Calculated properties

Within r2SCAN+D3(BJ), a neutral V<sub>N</sub> center (site 1 of 2) in Sc<sub>10</sub>Ge<sub>4</sub>N<sub>3</sub> (space group I4/mmm, tetragonal) (34 atoms per supercell, pure elements as reference) is found to have a formation energy of 5.04 eV.